orthorhombic Sc5Ge2Se2 [Cmce] / r2SCAN+rVV10 / maximum atomic magnetic moment μ_max: 0.33 μ_B / spontaneous magnetization: 0.15 T / abs((N_↑ − N_↓)/(N_↑ + N_↓)) at E_F: 25 % / energetic preference for ferromagnetism over the lowest-lying alternative ordering: 5 meV per magnetic atom
Ca2TaMoO6 [P21/m] / r2SCAN+U+rVV10 / maximum atomic magnetic moment μ_max: 1.60 μ_B / spontaneous magnetization: 0.00 T / energetic preference for ferromagnetism over the lowest-lying alternative ordering: -54 meV per magnetic atom
GdThTe6 [Amm2] / r2SCAN meta-GGA / maximum atomic magnetic moment μ_max: 7.07 μ_B / energetic preference for ferromagnetism over the lowest-lying alternative ordering: -5 meV per magnetic atom
trigonal MnAs2O6 [P-31m] / HSE06 hybrid DFT / maximum atomic magnetic moment μ_max: 4.36 μ_B / spontaneous magnetization: 0.00 T / energetic preference for ferromagnetism over the lowest-lying alternative ordering: -4 meV per magnetic atom
PbMg14FeSi8O32 [P-1] / r2SCAN+U (remark: the magnetic order is undecided) / maximum atomic magnetic moment μ_max: 3.50 μ_B / spontaneous magnetization: 0.08 T / energetic preference for ferromagnetism over the lowest-lying alternative ordering: 0.0 meV per magnetic atom
Be15VS16 [R3m] / r2SCAN meta-GGA (remark: the magnetic order is undecided) / maximum atomic magnetic moment μ_max: 2.19 μ_B / spontaneous magnetization: 0.07 T / energetic preference for ferromagnetism over the lowest-lying alternative ordering: 0.0 meV per magnetic atom
Lu2Mn2Si2C [C2/m] / r2SCAN meta-GGA / maximum atomic magnetic moment μ_max: 2.23 μ_B / spontaneous magnetization: 0.00 T / abs((N_↑ − N_↓)/(N_↑ + N_↓)) at E_F: 0.00 % / energetic preference for ferromagnetism over the lowest-lying alternative ordering: -79 meV per magnetic atom
tetragonal Cu2InO4 [I41/a] / r2SCAN+U / maximum atomic magnetic moment μ_max: 0.63 μ_B / spontaneous magnetization: 0.00 T